Simulation summary

[PBEsol ΔSCF on HSE06 geometries] all-amorphous Al2O3-on-SiO2 stack, O atom (bonded to 1 Si at 1.61 Å and 1 Al at 1.72 Å with an angle of 124°; 0.2 Å into the amorphous SiO2 from the interface) in a stack (remark: atoms' shifts narrowly missed their lab check; one small model of the interface; includes this model's interface dipole): O 1s CLS vs. mean BE inside a-Al2O3 = 0.07 eV, initial-state component of the oxygen 1s chemical shift from the mean peak position inside the amorphous Al2O3 = -0.21 eV, ΔBE(O 1s) from final-state screening (vs. a-Al2O3 interior average) = 0.28 eV